Calculations on a neutral Ga vacancy (site 2 of 3) in InGa3AlSb5 (space group Cm) (30-atom cell) with r2SCAN yield a calculated energy gap between occupied and unoccupied states of 0.000 eV. With r2SCAN, we obtain for In_Pb (site 2 of 2) in Pb6S5 (space group C2/m) (1 in every 18 substituted) a calculated energy gap between occupied and unoccupied states of 0.000 eV. Calculations on Hg_Li in LuLiC2O6 (space group R-3) (1 in every 4 substituted) with HSE06 yield a calculated energy gap between occupied and unoccupied states of 1.389 eV, a net spin magnetisation per cell of 1 μB and a maximum site-projected spin moment of 0.369 μB. With HISS, we obtain for N_O (next to 2 Ge) in melilite-type CuBa2Ge2O7 (1 in every 28 substituted) a calculated energy gap between occupied and unoccupied states of 2.836 eV, a net spin magnetisation per cell of 5 μB and a maximum site-projected spin moment of 0.810 μB. Calculations on Li substituting for Hg in zinc-blende HgSe (space group F-43m) (1 in 16) with r2SCAN yield a calculated energy gap between occupied and unoccupied states of 0.000 eV. With WC, we obtain for S_Te (next to 2 Cd and 2 Hg) in ordered Cd0.625Hg0.375Te (space group P-4) (12.5% S doping) a calculated energy gap between occupied and unoccupied states of 0.000 eV. With LDA, we obtain for Sb_Se (site 2 of 2) in Se2S (space group P21) (1 in every 24 substituted) a calculated energy gap between occupied and unoccupied states of 0.208 eV. With LDA, we obtain for V_Ge⁰ (next to 2 Si and 2 Sn) in Sn5Ge4Si3 (space group Pm) (24-site supercell) a calculated energy gap between occupied and unoccupied states of 0.000 eV.